Calculated properties

Within r²SCAN, CsThCuAu3 [P3m1] is found to have an average volume per atom of 28 Å3/atom. IrNaO<sub>3</sub> [Cmcm] was studied in r²SCAN, where its formation enthalpy equals -1.2 eV/atom. Within r²SCAN+rVV10, Na2InSn [Pmmm] is found to have a lowest plasma energy E<sub>p</sub> over electric-field directions of 5.44 eV, a flat-surface solar absorptance of 20 %, a plasmonic FOM (−Re ε/Im ε) at 633 nm of 4.71, a reflectivity at 633 nm of 63 %, a visible light transmittance of a film 10 nm thick of 59 % and a reflectance contrast between polarisations at 633 nm of 90 points. Within an optimally tuned hybrid (PBE-based), GeK<sub>2</sub>Se<sub>4</sub>Zn [I-4] is found to have a short-range HFX fraction α<sub>SR</sub> (tuned) of 34.1 % and a spread of the Wannier function used for tuning of 2.33 Å².